* PuI$_{3}$Br (space group No. 74): r²SCAN+rVV10 electrons per atom (filled shells, Pu 6d) 2.3, electrons per atom (filled shells, Pu 5f) 5.1, band centre from the valence band top (filled shells, Pu 5f) -1.43 eV, electrons per atom (filled shells, I 5p) 5.1, band centre from the valence band top (filled shells, I 5p) -1.51 eV, electrons per atom (filled shells, Br 4p) 5.2
* La$_{2}$SeCl$_{2}$ (space group No. 166): r²SCAN+rVV10 formation energy -2.41 eV per atom
* TaZn (space group No. 123): DFT-r2SCAN states at Fermi level with spin-orbit coupling 0.57 per eV per atom, cohesive energy with spin-orbit coupling 4.54 eV/atom
* BaAuO$_{2}$ (space group No. 194): DFT-r2SCAN unscreened plasma energy of free electrons 1.96 eV, least unscreened plasma energy over polarisations 1.13 eV, lowest plasmon 1.15 eV, interband onset 1.60 eV, width of clear window above plasmon 0.45 eV, sunlight absorbed by an opaque piece 78 %
* YbRu$_{2}$P$_{2}$ (space group No. 139): DFT-r2SCAN states at the Fermi level per eV per atom of its element (Yb 5d) 0.27, states at the Fermi level per eV per atom of its element (Yb 4f) 0.88, states at the Fermi level per eV per atom of its element (Ru 4d) 0.34, states at the Fermi level per eV per atom of its element (P 3p) 0.11
* dolomite-type MnSn(BO$_{3}$)$_{2}$: r²SCAN+U shifted to the HSE06 gap refractive index at 589 nm (across c) 1.85, refractive index at 589 nm (along c) 1.76 [experiment: refractive index = 1.854 (tusionite, dolomite type, at 589 nm, in the basal plane), refractive index = 1.757 (tusionite, dolomite type, at 589 nm, along c)]
* Ca2GeTe3 (space group Immm): r²SCAN+rVV10 calculated least direct gap with spin-orbit coupling 1.27 eV
* La$_{6}$In$_{5}$Sb (space group No. 71): DFT-r2SCAN states at Fermi level with spin-orbit coupling 0.72 per eV per atom
* samarium iron nitride (Sm$_{2}$Fe$_{17}$N$_{3}$) (space group No. 166): DFT-r2SCAN mean Bader basin volume (Sm) 16.9 Å³, mean Bader basin volume (Fe) 12.6 Å³, mean Bader basin volume (N) 10.1 Å³
* Mg6AuGa2 (space group Immm): DFT-r2SCAN mean Bader basin volume (Mg) 8.3 Å³, mean Bader basin volume (Au) 50.3 Å³, mean Bader basin volume (Ga) 49.8 Å³
* CsOsTaO$_{6}$ (space group No. 74): DFT-r2SCAN electrons per atom (filled shells, Cs 5p) 6.0, band centre from the Fermi level (filled shells, Cs 5p) -7.73 eV, electrons per atom (filled shells, Os 5d) 5.0, band centre from the Fermi level (filled shells, Os 5d) -5.50 eV, electrons per atom (filled shells, Ta 5d) 2.3, band centre from the Fermi level (filled shells, Ta 5d) -5.02 eV
* Ba$_{2}$Au$_{2}$HgH$_{6}$ (space group No. 12): DFT-r2SCAN mean electron effective mass 0.48 electron masses